Computed values

HSE06 gives Hf1 Se1 (P6₃/mmc) a DOS near EF (about ±0.2 eV) of 0.265 states/eV per atom and a mean carrier speed at the Fermi energy of 4.883 10⁵ m/s.
r2SCAN+SOC gives Ru3 Zr5 (P4/mmm) a DOS near EF (about ±0.2 eV) of 0.654 states/eV per atom.
rSCAN predicts that LaIr (P63/mmc) has a DOS near EF (about ±0.2 eV) of 0.351 states/eV per atom and a mean carrier speed at the Fermi energy of 4.864 10⁵ m/s.
WC gives YbHgSn (P63mc) (-2% biaxial strain in the (0001) plane) (remark: doubtful) a DOS near EF (about ±0.2 eV) of 0.517 states/eV per atom.
r2SCAN-L gives Cu1 Ni1 Zn1 Zr1 (F-43m) a DOS near EF (about ±0.2 eV) of 0.799 states/eV per atom and a mean carrier speed at the Fermi energy of 3.444 10⁵ m/s.
LDA gives Al3 Mg3 Rh1 Si2 (P-62m) a DOS near EF (about ±0.2 eV) of 0.377 states/eV per atom.
PBEsol gives Ca1 Cu1 Sb1 (P6₃/mmc) (lattice fixed to that of CaCuAs) a DOS near EF (about ±0.2 eV) of 0.241 states/eV per atom.
r²SCAN gives ScRh2Pt (P4/mmm) a DOS near EF (about ±0.2 eV) of 0.779 states/eV per atom, a mean carrier speed at the Fermi energy of 4.759 10⁵ m/s, an isotropically averaged Drude plasma energy of 6.104 eV, an ωp (basal plane) of 5.978 eV, a Drude plasma energy ħω_p along the c axis of 6.350 eV and a direction-averaged ρλ of 7.405 10⁻¹⁶ Ω m².
PBEsol gives Nb4Au (I4/m) a DOS near EF (about ±0.2 eV) of 0.975 states/eV per atom, a Hill shear modulus of 59.29 GPa, an aggregate Young's modulus Y (VRH) of 160.9 GPa, an elastic tensor component C11 of 266.7 GPa, an elastic tensor component C12 of 133.3 GPa and an elastic tensor component C13 of 158.9 GPa.
vdW-DF-C09 gives HfPdGeSi (Pmn21) a DOS near EF (about ±0.2 eV) of 0.382 states/eV per atom.
OFR2 gives NiAu2CuSn2 (Immm) (+2.25% uniaxial strain along [001], other dimensions held) a DOS near EF (about ±0.2 eV) of 0.447 states/eV per atom.
PBEsol predicts that In2 Pt3 W1 (P4/mmm) has a DOS near EF (about ±0.2 eV) of 0.570 states/eV per atom, a Hill shear modulus of 46.66 GPa, an aggregate Young's modulus Y (VRH) of 129.7 GPa, an elastic tensor component C11 of 260.8 GPa, an elastic tensor component C12 of 164.2 GPa and an elastic tensor component C13 of 163.3 GPa.